| formula | space group | functional | remark | result |
|---|---|---|---|---|
| NaZr2Cl6 | P-31m | LDA | doubtful: it includes the strain energy of another functional's geometry | ΔE_f -1.86 eV/atom |
| TaMoPt₈ | #65 | HSE06 | - | calculated band gap 0.00 eV |